Calculated properties

[r²SCAN+SOC] AsF₃O₄Sn₃ (space group R3): hole-band spin splitting = 9 meV, conduction band spin-splitting energy = 61 meV
[r2SCAN] Cr₂NiPd₆ (space group Fmmm): ρλ along the worst axis = 17.1 ×10⁻¹⁶ Ω m²
[r2SCAN] BaSr3Si2 (space group Pmc21): elastic constant C44 = 17.0 GPa, elastic constant C55 = 24.1 GPa, elastic constant C66 = 16.5 GPa
[r2SCAN] Cu₂Fe₇Y₃ (space group R3̄m): Y 4d partial density of states at the Fermi level per eV per Y atom = 0.62, Fe 3d partial density of states at the Fermi level per eV per Fe atom = 0.64, Cu 3d partial density of states at the Fermi level per eV per Cu atom = 0.17
[r2SCAN] Ti2VRh (space group P4/mmm): calculated energy gap = 0.00 eV
[r²SCAN+rVV10] C₁₆H₈F₃I₃N₂ (space group Pc): E_hull = 365 meV/atom, cohesive energy = 5.05 eV/atom, volumetric mass density = 2.59 g/cm3, formation enthalpy with spin-orbit coupling = -0.090 eV/atom
[r2SCAN] CoIrSnTi (space group F4̄3m): K/G = 2.73, longitudinal wave speed c_L = 5.05 km s⁻¹, transverse sound velocity = 2.50 km s⁻¹, mean sound velocity v_m = 2.81 km s⁻¹, θ_D = 338 K, minimal lattice thermal conductivity (k_min) = 0.91 W/mK
[r2SCAN] AuIrZr₂ (space group Amm2) (remark: metallic, and in good metals electrons carry most of the heat): K/G = 3.24, longitudinal wave speed c_L = 4.36 km s⁻¹, transverse sound velocity = 2.04 km s⁻¹, mean sound velocity v_m = 2.30 km s⁻¹, θ_D = 255 K, minimal lattice thermal conductivity (k_min) = 0.65 W/mK
[HSE06] YCuSe2 (space group P1): calculated minimum vertical gap between the valence and conduction bands = 1.83 eV, bandgap calculated with spin–orbit coupling (SOC) = 1.49 eV
[r2SCAN] Ga₈Ru₃Y₃ (space group Immm): mean atoms-in-molecules (AIM) basin volume for Y = 15.6 Å^3, mean atoms-in-molecules (AIM) basin volume for Ru = 19.8 Å^3, mean atoms-in-molecules (AIM) basin volume for Ga = 18.2 Å^3
[r2SCAN] AsCa₂PZn (space group P2₁/m): minimum zinc–phosphorus bond distance d_min = 2.40 Å, minimum zinc–arsenic bond distance d_min = 2.54 Å, minimum calcium–phosphorus bond distance d_min = 2.86 Å
[r2SCAN] CdNpO₆Pb₂ (space group P2₁/c): calculated energy gap = 2.06 eV
[r2SCAN] BiCsO₈S₂ (space group R3̄): ab-plane hole mass = 9.7 m0, hole effective mass along the c axis = 12 m0
[r2SCAN] Nb₂Ta₂Tc (space group I4/mmm): mean interband ε″ (800–2500 nm) = 35
[r2SCAN] Y6Cu8P8O3 (space group C222): ⟨q_Bader⟩(Y) = 1.94 e, ⟨q_Bader⟩(Cu) = 0.17 e, ⟨q_Bader⟩(P) = -1.09 e, ⟨q_Bader⟩(O) = -1.44 e
[HSE06] HLiO₇SrTa₂ (space group Ama2): calculated energy gap = 3.88 eV